Computed values

| Formula | Case | Method | Remark | Ionisation energy minus that of the adsorbate-free film (taken from the bulk valence band edge, mean of both sides) [eV] |
|---|---|---|---|---|
| a free-standing (100) film of 6 cation layers cut from antipolar orthorhombic (Pbca) ZrO2 | indexed on a 10.1 × 5.3 × 5.1 Å cell, with 4 H2O taken up on each face per 27 Å² cell | HSE06 on r2SCAN+rVV10 geometries | not checked against measurements; the bare film is only metastable; some molecules are loosely bound and turn easily; sensitive to the arrangement of H | 0.25 |
| free-standing (112) slab of tetragonal (P42/nmc) HfO₂ with 8 cation layers | indexed on a 3.6 × 3.6 × 5.2 Å cell, with 1 × (O replaced by NH) on each face per 36 Å² cell | HSE06 on r2SCAN+rVV10 geometries | not checked against measurements; the bare film is only metastable; it may have no barrier to the lower form; sensitive to the arrangement of H; only metastable | 0.25 |